Calculated properties

| Compound | Space group | Theory | Calculated band gap [eV] |
|---|---|---|---|
| MoW$_2$Si$_6$ | #21 | HSE06 | 0.32 |